Computed values

cleavage of the Si–N bond of the silicon nitride cluster model Si(NH2)2F-NH2 by H3PO4 in aqueous solution, extra explicit waters: 3, etchant: 1 M, mechanism: associative / r2SCAN-D4/SMD//B3LYP-D4 (remark: this method missed its lab check; the change with temperature is unreliable; ωB97M-V's Si-N barriers are far below those from measured etch rates) / base-10 logarithm of the per-bond Eyring rate in s⁻¹ at 80 °C and an etchant concentration of 1 mol L⁻¹ 6.6 / base-10 logarithm of the per-bond Eyring rate in s⁻¹ at 160 °C and an etchant concentration of 1 mol L⁻¹ 8.1
reaction of H3O⁺(aq) with the low-k SiOCH model cluster SiF3-CH3 that hydrolyzes the Si–C bond, extra explicit waters: 4, etchant: 1 M, mechanism: associative / LC-ωPBE-D3(BJ)/SMD//B3LYP-D4 (remark: this method missed its lab check; the change with temperature is unreliable; probably too high, as the hydronium must stay beside the bond) / base-10 logarithm of the per-bond Eyring rate in s⁻¹ at 80 °C and an etchant concentration of 1 mol L⁻¹ -13.6 / base-10 logarithm of the per-bond Eyring rate in s⁻¹ at 160 °C and an etchant concentration of 1 mol L⁻¹ -10.6
the aqueous cleavage of the Si-C bond of Si(OH)3-CH2SiH3 (a cluster model of SiC or SiCO) by OH⁻ with N(CH3)4⁺, 3 further explicit waters, etchant at 1 mol/L, its parts already together, associative path / r2SCAN-D4/SMD//B3LYP-D4 (remark: this method missed its lab check; the change with temperature is unreliable) / log10 of the per-bond transition state theory rate in s⁻¹ at 80 °C with 1 M preformed etchant complex -3.4
the aqueous cleavage of the Si-O bond of Si(CH3)3-OSi(OH)3 (a cluster model of a silylated oxide or low-k film) by two HF, 3 further explicit waters, etchant at 1 mol/L, its parts already together, direct path with no adduct / r2SCAN-D4/SMD//B3LYP-D4 (remark: this method missed its lab check; the change with temperature is unreliable) / log10 of the per-bond transition state theory rate in s⁻¹ at 80 °C with 1 M preformed etchant complex -1.6
aqueous cleavage of the Zn-O bond of Zn(OH)(H2O)2-OZn(OH)(H2O)2 (a cluster model of an oxide of In, Ga, Zn or Sn, such as IGZO or ITO) by acid hydrolysis with H3O⁺, 3 more waters included explicitly, 1 mol dm⁻³ etchant, proceeds by hydrolysis / PBE0-D3(BJ)/SMD//B3LYP-D4 (remark: this method missed its lab check; the change with temperature is unreliable; a structure keeps a stray imaginary mode; the metal has fewer neighbors than in many solids, so may react far more easily than its film; the metal may hold too few waters; ωB97M-V's barriers on metals are below measured ones; forms with a further bridge, which can be much lower, were left out) / base-10 logarithm of the per-bond Eyring rate in s⁻¹ at 80 °C and an etchant concentration of 1 mol L⁻¹ 8.5 / base-10 logarithm of the per-bond Eyring rate in s⁻¹ at 160 °C and an etchant concentration of 1 mol L⁻¹ 9.3
solution-phase Si–F scission by H3PO4 (halogen-etched silicon model cluster Si(SiH3)3–F, water as solvent), extra explicit waters: 3, etchant: 1 M, mechanism: associative / ωB97M-V/C-PCM//B3LYP-D4 (remark: this method missed its lab check; the change with temperature is unreliable) / base-10 logarithm of the per-bond Eyring rate in s⁻¹ at 80 °C and an etchant concentration of 1 mol L⁻¹ 1.5 / base-10 logarithm of the per-bond Eyring rate in s⁻¹ at 160 °C and an etchant concentration of 1 mol L⁻¹ 1.7
aqueous cleavage of the P-O bond of [PH(O)2-OPH(O)2]²⁻ by water, extra explicit H2O: 3, medium: pure water, mechanism: associative / ωB97M-V/C-PCM//B3LYP-D4 (remark: this method missed its lab check; the change with temperature is unreliable; continuum solvation is poor at so high a charge) / log10 k (Eyring, per bond, k in s⁻¹, 80 °C, pure water) -6.1 / log10 k (Eyring, per bond, k in s⁻¹, 160 °C, pure water) -3.6
cleavage of the Ga–N bond by aqueous F⁻ in the Ga(OH)2(H2O)-NHGa(OH)2(H2O) cluster model of GaN, explicit solvation by 3 further H2O, 1 mol dm⁻³ etchant, mechanism in which the metal first coordinates the new ligand / ωB97M-V/C-PCM//B3LYP-D4 (remark: this method missed its lab check; the change with temperature is unreliable; the metal has fewer neighbors than in many solids, so may react far more easily than its film; the metal may hold too few waters; ωB97M-V's barriers on metals are below measured ones; forms with a further bridge, which can be much lower, were left out) / base-10 logarithm of the per-bond Eyring rate in s⁻¹ at 80 °C and an etchant concentration of 1 mol L⁻¹ 6.7
wet chemical oxidation of the Al-Sb bond in AlSb (cluster model Al(OH)2(H2O)-SbH2) by aqueous Br2, 3 extra explicit waters, c(etchant) = 1 mol/L, oxidation in one step / LC-ωPBE-D3(BJ)/SMD//B3LYP-D4 (remark: this method missed its lab check; the change with temperature is unreliable; the metal has fewer neighbors than in many solids, so may react far more easily than its film; the metal may hold too few waters; ωB97M-V's barriers on metals are below measured ones) / base-10 logarithm of the per-bond Eyring rate in s⁻¹ at 80 °C and an etchant concentration of 1 mol L⁻¹ 5.6
the aqueous cleavage of the Sc-O bond of Sc(OH)2(H2O)-OSc(OH)2(H2O) (a cluster model of Sc2O3) by H3PO4, 3 further explicit waters, etchant at 1 mol/L, a path on which the metal first binds the new group / LC-ωPBE-D3(BJ)/SMD//B3LYP-D4 (remark: this method missed its lab check; the change with temperature is unreliable; the metal has fewer neighbors than in many solids, so may react far more easily than its film; the metal may hold too few waters; ωB97M-V's barriers on metals are below measured ones; forms with a further bridge, which can be much lower, were left out) / base-10 logarithm of the per-bond Eyring rate in s⁻¹ at 80 °C and an etchant concentration of 1 mol L⁻¹ 4.8 / base-10 logarithm of the per-bond Eyring rate in s⁻¹ at 160 °C and an etchant concentration of 1 mol L⁻¹ 6.1
aqueous oxidation of the Si-Si bond of SiF-Si under the dimer of a nine-atom cage cut from Si(100) and capped with H (a cluster model of silicon) by HO2⁻, stepwise oxidative pathway, 1 M etchant, 3 added explicit waters / r2SCAN-D4/SMD//B3LYP-D4 (remark: this method missed its lab check; the change with temperature is unreliable) / base-10 logarithm of the per-bond Eyring rate in s⁻¹ at 80 °C and an etchant concentration of 1 mol L⁻¹ 7.9
aqueous acid attack by H3O⁺ on cluster-modeled WO3 (WO2(OH)-OWO2OH) with hydrolytic W-O bond rupture, 3 more waters included explicitly, 1 mol dm⁻³ etchant, proceeds by hydrolysis / PBE0-D3(BJ)/SMD//B3LYP-D4 (remark: this method missed its lab check; the change with temperature is unreliable; probably too high, as the hydronium must stay beside the bond; the metal has fewer neighbors than in many solids, so may react far more easily than its film; the metal may hold too few waters; ωB97M-V's barriers on metals are below measured ones; forms with a further bridge, which can be much lower, were left out) / base-10 logarithm of the per-bond Eyring rate in s⁻¹ at 80 °C and an etchant concentration of 1 mol L⁻¹ 3.2 / base-10 logarithm of the per-bond Eyring rate in s⁻¹ at 160 °C and an etchant concentration of 1 mol L⁻¹ 2.9
the aqueous cleavage of the Si-O bond of SiF2-O in the ring SiF2O(SiH2O) (a cluster model of strained SiO2) by water, 3 further explicit waters, in pure water, associative path / PBE0-D3(BJ)/SMD//B3LYP-D4 (remark: this method missed its lab check; the change with temperature is unreliable; rough, as its top isn't a saddle) / log10 k (Eyring, per bond, k in s⁻¹, 80 °C, pure water) 8.2 / log10 k (Eyring, per bond, k in s⁻¹, 160 °C, pure water) 7.9
neutral Si–N hydrolysis of Si(OH)3-NH2 (Si3N4 cluster model) in water, 1 further explicit water, in pure water, associative path / ωB97M-V/C-PCM//B3LYP-D4 (remark: this method missed its lab check; the change with temperature is unreliable; ωB97M-V's Si-N barriers are far below those from measured etch rates) / log10 k (Eyring, per bond, k in s⁻¹, 80 °C, pure water) 0.8 / log10 k (Eyring, per bond, k in s⁻¹, 160 °C, pure water) 1.4
cleavage of the Si–O bond of SiH3-OH by F⁻ in water, extra explicit waters: 3, etchant: 1 M, mechanism: associative / LC-ωPBE-D3(BJ)/SMD//B3LYP-D4 (remark: this method missed its lab check; the change with temperature is unreliable; rough, as its top isn't a saddle) / base-10 logarithm of the per-bond Eyring rate in s⁻¹ at 80 °C and an etchant concentration of 1 mol L⁻¹ -1.2
F⁻-induced Si–Si bond scission in the silicon model cluster SiHF2–SiH3 in water, extra explicit waters: 3, etchant: 1 M, mechanism: associative / DLPNO-CCSD(T)/CBS//B3LYP-D4 plus ωB97M-V/SMD solvation (remark: this method missed its lab check; the change with temperature is unreliable) / base-10 logarithm of the per-bond Eyring rate in s⁻¹ at 80 °C and an etchant concentration of 1 mol L⁻¹ 1.5